First-principles data

Compound; Symmetry; Case; Method; Remark; Δρ⊥/ρ0 (orbital, averaged over three axes, Bλ = 100 T·nm) [%]; Δρ⊥/ρ0 (orbital, averaged over three axes, Bλ = 1000 T·nm) [%]; Orbital Δρ/ρ (B ∥ I, three-axis average, Bℓ = 100 T nm) [%]; Orbital Δρ/ρ (B ∥ I, three-axis average, Bℓ = 1000 T nm) [%]
orthorhombic yttrium palladium silicide (YPdSi); Pmmn, #59; r2SCAN structure, axes a < c < b; HSE06 + Boltzmann transport with a constant mean free path; not checked against measurements; 2.4; 48; 0.85; 12
SnNb3S6; P6322; r2SCAN structure; PBEsol + Boltzmann transport with a constant mean free path; not checked against measurements; 0.74; 35; 0.027; 0.29
orthorhombic scandium rhodium carbide (Sc3RhC4); Immm, #71; r2SCAN structure, axes a < b < c; HSE06 + Boltzmann transport with a constant mean free path; "not checked against measurements; the lattice has imaginary phonons at 295 K in one or more functionals"; 0.59; 25; 0.18; 5.1
hexagonal intermetallic LaRh3; P63/mmc, #194; r2SCAN structure; HSE06 + Boltzmann transport with a constant mean free path; not checked against measurements; 4.7; 78; 1.7; 18